DFT-PBEsol gives randomly distributed substitutional P on Al sites in scandium trialuminide in Pm-3m (12.0 per 100 lattice sites, or 16% of the Al sites) a density of 3.18 g/cm³ and a volume change from the perfect crystal with as many sites (uncertain by 0.5 points or more) of -1.5 %.
transition-state theory on HSE06-D3(BJ)//r2SCAN+rVV10 gives the reaction O-Sb(OEt)2* + H2O + H2O → O-Sb(OH)(OEt)* + EtOH + H2O (co-reactant's ligand exchange; following O-H* + Sb(OEt)3 → O-Sb(OEt)2* + EtOH; the grafted Sb is bonded to one O of the surface) on α-cristobalite SiO2(101) with 4.9 single Si-OH groups per nm² (1.63 nm² cell) (remark: r2SCAN+rVV10 missed its lab check on barriers; the products lie above the transition state) a log10 of the rate constant of crossing the barrier in s⁻¹ (from the adsorbed state, 100 °C) of 1.0, a log10 of the rate constant of crossing the barrier in s⁻¹ (from the adsorbed state, 200 °C) of 3.2, a log10 of the rate constant of crossing the barrier in s⁻¹ (from the adsorbed state, 300 °C) of 4.7 and a log10 of the rate constant of crossing the barrier in s⁻¹ (from the adsorbed state, 400 °C) of 5.7.
DFT-r2SCAN predicts that the O atom (of those within 4 Å) whose 1s level changes most at an O vacancy holding one H (charge -1; with two electrons trapped on metals) in a-InZnO (In:Zn = 1:2) (remark: such values missed their lab check; a learned potential made the glass; most sites may ionize in a larger cell; some sites include a lasting rearrangement of the glass; most sites are probably less stable than at charge +1) has a size of the quadrupole coupling C_Q of ¹⁷O (mean over the 6 sites where it's bonded to 1 In and 3 Zn) of 2.50 MHz and a size of the quadrupole coupling C_Q of ¹⁷O (mean over the 3 sites where it's bonded to 4 Zn) of 2.47 MHz.
PBEsol ΔSCF on r2SCAN+rVV10 geometries predicts that a C atom (bonded to H and 2 C, and to Ir of the surface; one of 4 alike) of intact adsorbed CoCp2 on bare Ir(111) (coverage 0.98 per nm²) (remark: its lab check passed, but had no case like this; partly dissociated, with a bond stretched by over 18%; may be in another magnetic state) has a core-level C 1s binding energy (from the Fermi level, calibrated to one measured line) of 283.82 eV.
r2SCAN ΔSCF on r2SCAN+rVV10 geometries predicts that an F atom (bonded to Si of the surface; one of 2 alike) of reacted ClF3 (split into ClF (with no bond to the surface) and 2 × F (on Si)) on Si(111), with one H on each top Si atom (coverage 0.87 per nm²) (remark: not checked against measurements; other products may be lower) has a core-level F 1s binding-energy shift (relative to F bonded to Cl in gaseous ClF3, a mean over 3 such atoms) of -3.04 eV, an initial-state part of the F 1s shift (relative to F bonded to Cl in gaseous ClF3, a mean over 3 such atoms) of -1.57 eV and a final-state (screening) part of the F 1s shift (relative to F bonded to Cl in gaseous ClF3, a mean over 3 such atoms) of -1.47 eV.
DFT-HSE06 predicts that La on Hf's site next to Mg on Hf's site in HfO2 in Pca21 (charge 0, spin 1/2, about C1 symmetry, nucleus: O with 3 Hf at 2.05 to 2.24 Å, 2.48 Å from the atom with the most spin) (remark: the electron may be partly the host's own) has a net p spin on the atom (in its PAW sphere) of 0.102 electrons.
optB88-vdW//rev-vdW-DF2 gives SiH2Cl(ads) on CoSi(100) (Co/Si-terminated, precovered with Cp at 1.9 × 10¹⁴ cm⁻²) (1.56 nm² cell) (remark: the same calculation in rev-vdW-DF2 missed its lab check on clean surfaces; the clean surface's cell may differ in width) a change in adsorption energy from the clean surface (positive if weaker) of -0.07 eV.
DD-r2SCAN gives N on O's site in hexagonal La2O3 in P-3m1 (net spin 0 μB at charge +7 and 1 μB at charge +6, in a metastable form at charge +6) (remark: it has rearranged away from the named sites; one charge is never the lowest (negative U); an unsure charge correction; such values missed their lab check) a relaxation energy (charge +7, from the geometry of charge +6) of 1.20 eV, a Huang Rhys factor (charge +7, from the geometry of charge +6) of 61, an effective phonon energy (charge +7, along the +7/+6 configuration coordinate) of 16 meV, a relaxation energy (charge +6, from the geometry of charge +7) of 1.21 eV, a Huang Rhys factor (charge +6, from the geometry of charge +7) of 62 and an effective phonon energy (charge +6, along the +7/+6 configuration coordinate) of 16 meV.
r2SCAN+rVV10 with PBEsol's Born charges and ε∞ predicts that a (111) superlattice of rock-salt MgO and BeO (4 and 2 cation planes in turn, stress-free, space group P21/m, pseudocubic axes a ≤ b ≤ c, single domain at 0 K and fixed strain) (remark: not checked against measurements; r2SCAN+rVV10 misses the rise in permittivity seen in real (Be,Mg)O films) has a permittivity between fields of ±1 MV/cm (normal to the layers) of 8.00, a polarization induced by 1 MV/cm (normal to the layers) of 0.62 μC/cm² and an energy density stored at 1 MV/cm (normal to the layers) of 0.31 J/cm³.
r2SCAN+rVV10 predicts that a top Al atom (originally bonded to 6 F) carrying 1 THF on α-AlF3(01-12) at its sixfold site (1.92 nm² cell) (remark: a state may be metastable) has a Bader charge of the Al atom of 2.65 e, a total Bader charge of the ligands of 0.06 e, an outward displacement of the Al atom of -0.06 Å, a length of the Al atom's shortest bond to the surface of 1.76 Å and a number of the Al atom's remaining bonds to the surface of 5.
r2SCAN + one-dimensional multiphonon theory with HSE06 coupling gives Be on Si's site next to Mg on Si's site in 4H-SiC in P63mc (on the hexagonal site of Si and the hexagonal site of Si, net spin 2 μB at charge 0 and 1 μB at charge -1, in a metastable form at charge -1) (remark: the spin is unsure; from an extrapolated curve; near or past the s-wave limit, so it only shows fast capture; such values missed their lab check badly, and real capture can be far faster) a direct multiphonon capture cross-section at 300 K (hole capture at charge -1) of 3.3e-14 cm².
RPBE//r2SCAN+rVV10 predicts that the reaction HCl(g) → HCl(surface, split or whole) on initially clean amorphous Al2O3 after adsorption of 5.4 HCl/nm² (1.11 nm² cell) (remark: not checked against measurements; a rebuilt layer, which a real surface needn't reach; one patch of a glass that a learned potential made) has a mean reaction energy (from 2.7 per nm² up to this coverage) of -0.37 eV.
r2SCAN-D4/SMD//B3LYP-D4 gives the aqueous cleavage of the Si-N bond of Si(NH2)2(OH)-NHSiH3 (a cluster model of silicon nitride) by H3PO4 (4 further explicit waters, etchant at 1 mol/L, associative path) (remark: this method missed its lab check; probably overstates the barrier, as another protonated group would leave first; ωB97M-V's Si-N barriers are far below those from measured etch rates) a Gibbs energy barrier at 25 °C (largest rise from the reactants or any minimum reached first) of 31.8 kJ/mol and a log10 of the Eyring rate per bond in s⁻¹ (25 °C, 1 mol/L of etchant) of 7.2.
DFT-r2SCAN predicts that substitutional magnesium on the gallium site complexed with substitutional nitrogen on the phosphorus site (Mg_Ga–N_P) in 3C-gallium(III) phosphide (charge -1, atom: Mg with 1 N at 2.11 Å and 3 P at 2.52 Å, part of the defect) has a Bader charge of Mg (ground state) of 1.58 e.
HSE06 (relaxed in HSE06) predicts that interstitial chlorine in amorphous indium gallium zinc oxide (In:Ga:Zn = 5:1:6) (at a site where it rests at charge -1 as a chloride ion, with Cl bonded to Zn at 2.34 Å, Zn at 2.43 Å, Zn at 2.51 Å, Fermi level at the conduction band minimum, against ½Cl2) (remark: a learned potential made the glass; not checked against measurements; one site in one model; includes a lasting rearrangement of the glass) has a formation energy (charge -1) of -0.79 eV.
optB88-vdW//rev-vdW-DF2 predicts that Al(iPr-amd)(CH3)2 adsorbed on Co(0001) (iPr-amd: N,N'-diisopropylacetamidinate) (remark: the same calculation in rev-vdW-DF2 missed its lab check; some starts fell apart, so it may be short-lived) has an adsorption energy (negative if bound) of -1.30 eV and a formation energy (against Al(s), CH4(g), NH3(g) and H2(g)) of 5.06 eV.
ωB97M-V/SMD//B3LYP-D4 with 12 explicit outer waters gives the aqueous equilibrium [Mn(C6H4O2)(H2O)4] ⇌ [Mn(C6H4O2)(OH)(H2O)3]⁻ + H⁺ (ligand, in any protonation state: catecholate) (remark: this method missed its lab check; the method's mean absolute error on like measurements is 1.6 log units) a pKa at 25 °C of 10.6 and a standard Gibbs energy of reaction at 25 °C of 60.4 kJ/mol.
PBEsol ΔSCF on r2SCAN+rVV10 geometries predicts that a surface Al atom (bonded to F and 3 N; 1.7 Å below the adsorbate-free surface's top heavy atom; one of 3 alike) beside intact adsorbed AlMe3 on F-covered AlN(0001) (3 F per 4 topmost Al) (coverage 1.00 per nm²) (remark: its lab check passed, but had no case like this; the slab has an unscreened polarization field; the slab's own field lowers the top's lines by roughly 0.55 eV against the substrate's; its calibration, in a metal, may not carry over; a bond of the surface opens) has a core-level Al 2p3/2 binding energy (from the vacuum level of the adsorbate-free surface, calibrated to one measured line) of 79.57 eV.
DFT-HSE06 predicts that substitutional cobalt on the tin site (Co_Sn) in rutile stannic oxide in P42/mnm (net spin 3 μB at charge 0 and 4 μB at charge -1, in a metastable form at charge 0) (remark: a lower electronic state was found; such values missed their lab check) has an emission width at 0 K (electron capture at charge 0) of 0.58 eV.
r2SCAN+rVV10 gives the reaction Si-Si + HBr → Si-Br + H-Si of one molecule with one Si-Si bond in a-Si:H supercell of composition H12Si108 (hydrogen atomic fraction 10%) (at one 2.33 Å bond picked for a low transition state, with the attacked Si bonded to 4 Si, and the leaving Si to 4 Si at angles of 89°, 111° and 134° to the bond) (remark: a learned potential made the glass) a calculated gap of the cell at Γ (before the molecule comes) of 1.25 eV and a calculated gap of the cell at Γ (with the molecule beside it, before it reacts) of 1.27 eV.
DFT-PBEsol gives an individual P atom on the (111) surface of Ag (remark: the same calculation in r2SCAN+rVV10 missed its lab check on barriers) a hopping diffusion barrier in the easiest direction of 0.141 eV.
rev-vdW-DF2//r2SCAN+rVV10 predicts that the ligand transfer F* + SiCl4 → Cl* + SiFCl3, which hands Cl to a top Ga atom (originally bonded to 3 F and 2 O) on fluorinated β-Ga2O3 (010) surface with an F coverage of 11.6 nm⁻² (1.37 nm² cell) (remark: not checked against measurements; the surface is metastable, as it has a lower form) has an energy of the most strongly bound state found (relative to the separated reactants) of -1.38 eV.
HSE06 ΔSCF on r2SCAN+rVV10 geometries gives a surface Zn atom (bonded to 3 O, and to O of the adsorbate; level with the adsorbate-free surface's top heavy atom) beside the adsorbed product of the step MeOH → OMe* + H* (MeOH dissociates at a bond to H) on clean wurtzite ZnO(10-10) (coverage 0.75 per nm²) (remark: its calibration, in a metal, may not carry over; the product may have lower forms) a core-level Zn 2p3/2 binding energy (from the vacuum level of the adsorbate-free surface, calibrated to one measured line) of 1026.80 eV.
optB88-vdW//rev-vdW-DF2 predicts that cyclo[CH(O)CHCHCHCHCH](ad) → C6H6(ad) + O(ad) on tungsten (110) (remark: not checked against measurements) has a reaction energy (each species adsorbed separately) of -1.86 eV.